DFT results

melt-quenched amorphous aluminum silicon oxynitride (Si/(Al+Si) = 0.4, N/(N+O) = 0.35); DFT-r2SCAN (remark: a learned potential made the glass); ΔE_form -2.304 eV per atom
amorphous Si38Zn37B25 oxide; r2SCAN+rVV10 (remark: a learned potential made the glass); density (d) 3.242 g/cm^3; modulus of elasticity 61.651 GPa; average coordination number of the cations 3.879; average bond distance 1.724 Å; per-atom formation energy -2.430 eV per atom